compound	symmetry	system	functional	result
AlNb6W	Pm-3	neutral antisite niobium on the tungsten sublattice, 32-site supercell	r²SCAN	electronic density of states near the Fermi level (within about 0.4 eV) 0.817 states/eV per atom
CaIr2Sn2	Cmme	-	HSE	electronic density of states near the Fermi level (within about 0.4 eV) 0.377 states/eV per atom
AgLa2Si	P21/m	neutral antisite lanthanum on the silver sublattice, 32-site supercell	r2SCAN+SOC	electronic density of states near the Fermi level (within about 0.4 eV) 0.884 states/eV per atom
Ti3Te	Pm-3n	neutral Te vacancy, 32-atom cell	SOGGA	electronic density of states near the Fermi level (within about 0.4 eV) 1.440 states/eV per atom
Hf4PtSe6Te4	P3m1	phosphorus-on-tellurium substitution (site 4 of 4), 8.33% P substitution	r2SCAN+D3(BJ)	electronic density of states near the Fermi level (within about 0.4 eV) 0.173 states/eV per atom
Ga3La2Pt4Zn	P-4m2	-	HSE	electronic density of states near the Fermi level (within about 0.4 eV) 0.550 states/eV per atom
Co8Ni3Rh5	P3m1	iron-on-cobalt substitution (site 4 of 8), 12.5% Fe substitution	HSE	electronic density of states near the Fermi level (within about 0.4 eV) 0.438 states/eV per atom; spin polarisation near the Fermi level -28.27 %; cell spin magnetic moment 24.14 Bohr magnetons; maximum site-projected spin moment 3.392 Bohr magnetons
IrRh	R-3m	neutral interstitial carbon atom, 32-site supercell	mBEEF	electronic density of states near the Fermi level (within about 0.4 eV) 1.081 states/eV per atom
AuRu2Y5	Fmmm	silver-on-gold substitution, 1 of 4 replaced	r²SCAN	electronic density of states near the Fermi level (within about 0.4 eV) 0.762 states/eV per atom
TaW3S8	Imm2	P substituting for S (site 4 of 4), 1 in 16	rev-vdW-DF2	electronic density of states near the Fermi level (within about 0.4 eV) 0.273 states/eV per atom
CaYAuAg	F-43m	neutral Ag-on-Au antisite, 32-atom cell	r²SCAN	electronic density of states near the Fermi level (within about 0.4 eV) 0.639 states/eV per atom
BaPdSr3	Pm-3m	-	GGA-PBEsol	electronic density of states near the Fermi level (within about 0.4 eV) 0.856 states/eV per atom; isotropic shear modulus μ (Hill approximation) 10.95 GPa; E_Hill 27.80 GPa; C11 37.93 GPa; C12 11.21 GPa; C44 9.58 GPa
Pt2SSe2Te	Pm	Sb substituting for Te (site 2 of 2), 1 in 4	HSEsol	electronic density of states near the Fermi level (within about 0.4 eV) 0.138 states/eV per atom
AlPtSc	Pnma	-	HISS	electronic density of states near the Fermi level (within about 0.4 eV) 0.348 states/eV per atom
Co2Ge4Zr3	C2/m	-	r²SCAN	electronic density of states near the Fermi level (within about 0.4 eV) 0.580 states/eV per atom
Hf6O	R-3	-	HSE12s	electronic density of states near the Fermi level (within about 0.4 eV) 0.374 states/eV per atom